Formula & Space group & System & Theory & Remark & Result \\
\hline
alpha-quartz germanium dioxide & P3_121 & Ge self-interstitial & HSE06 hybrid DFT & further charges may be stable & (2+/4+) defect level above the top of the valence band 1.40 eV; (2+/4+) defect level below the bottom of the conduction band 4.19 eV; (0/2+) defect level above the top of the valence band 3.87 eV; (0/2+) defect level below the bottom of the conduction band 1.72 eV \\
H1 K1 Na2 O2 & I4mm & Na self-interstitial & r2SCAN with HSE06 band edges & - & (0/+) defect level above the top of the valence band 3.80 eV; (0/+) defect level below the bottom of the conduction band 0.04 eV \\